formula, symmetry, case, functional, remark, electron affinity (EA) [eV]
rubidium lithium zinc oxide RbLiZnO2, "C2/m, No. 12", "(110) surface, d_slab = 12.7 Å", HISS, -, 1.04
strontium nickel fluoride SrNiF6, "R-3m, No. 166", "(11-20) surface, d_slab = 7.1 Å", DFT-PBEsol, -, 7.35
Cs2KRhCl6, Fm-3m, "(110) surface, 11.2 Å film", DFT (LDA), -, 4.39
S9SeSn4Ti, "Cm, No. 8", "atomically thin sheet, 2-layer-thick film", DFT (LDA), -, 6.06
FrCdI3, C2/m, "(110) surface, 17.4 Å film", MS1, -, 2.85
I2Mg2Se, "P-3m1, No. 164", "atomically thin sheet, 3-layer-thick film", rVV10, -, 3.88
Hf4SSe6Te, "Cm, No. 8", "atomically thin sheet, 2-layer-thick film", optB88-vdW, doubtful, 5.16
potassium scandium oxide KScO2, "P63/mmc, No. 194", "(11-20) surface, d_slab = 4.8 Å", SG4, -, 1.03
Ge3SSeTe(010), "Cm, No. 8", d_slab = 7.9 Å, DFT-HSE06, -, 3.90
BiGaSb2Te6, "Cm, No. 8", "atomically thin sheet, 3-layer-thick film", r2SCAN+D3(BJ), -, 4.39
S4TeZn5(100), "I-4, No. 82", d_slab = 13.0 Å, r2SCAN+D3(BJ), -, 3.79
yttrium indium gallium nitride YInGaN3, -, "(100) slab, thickness t ≈ 11 Å (ordered-cell indices)", DFT-HSE06, -, 4.00
CrPO5, P4/n, "sheet, 1 layer", optPBE-vdW, -, 6.00
barium tin telluride Ba2SnTe3, "P-3m1, No. 164", "(11-20) surface, d_slab = 4.8 Å", DFT (LDA), -, 2.45
Br4Cl2Cs2Po(101), "I4/mmm, No. 139", d_slab = 18.8 Å, HISS+SOC, -, 4.26
Na4SnSe4, P-421c, "(001) surface, 10.9 Å film", DFT-HSE06, -, 3.68
K3NbSe2Te2, Fmm2, "(110) surface, 12.1 Å film", DFT-PBEsol, -, 3.76
Hf3N4, C2/m, "(001) surface, 10.8 Å film", r2SCAN+rVV10, -, 3.48
HfSnSSe3, Pm, "sheet, 1 layer", MS-B86bl, -, 5.89
Ti2TeSe6, -, "Po substituting for Te in a sheet, 1 in 5", r2SCAN+D3(BJ), -, 5.23
barium silver bismuth sulfide BaAgBiS3, "P21/m, No. 11", "(100) surface, d_slab = 8.2 Å", DFT-r2SCAN, -, 4.65
La2LuScO6, P3m1, "(11-20) surface, 7.4 Å film", r2SCAN+rVV10, -, 1.00
BaCrO4, Cmcm, "(001) surface, 11.9 Å film", DFT-r2SCAN, -, 4.51
RuPS, P21/c, "(100) surface, 5.3 Å film", DFT-r2SCAN, -, 4.88
strontium platinum palladium oxide SrPtPdO6, "P312, No. 149", "(11-20) surface, d_slab = 5.2 Å", DFT-r2SCAN, -, 5.88
Ga2SSe, -, "I at the Se position in a sheet, 1 in every 8 substituted", DFT-HSE06, doubtful, 3.93
calcium magnesium sulfide Ca5MgS6, "C2/m, No. 12", "(010) surface, d_slab = 17.7 Å", DFT (LDA), -, 2.47
barium silver vanadium sulfide BaAg2VS4, "I222, No. 23", "(010) surface, d_slab = 3.5 Å", DFT-PBEsol, -, 4.28
Ag2AlBSe4(100), "I-4, No. 82", d_slab = 8.6 Å, mBEEF, -, 4.52
beryllium cadmium selenide BeCdSe2, "Pna21, No. 33", "(010) surface, d_slab = 11.9 Å", DFT-PBEsol, -, 3.70
Hf4TiSSe9, -, "neutral Ti-on-Hf antisite (site 2 of 4) in a sheet, 30-atom cell", HISS, -, 5.02
Hf4S4Se6Zr, "Cm, No. 8", "atomically thin sheet, 1L", DFT (LDA), -, 5.36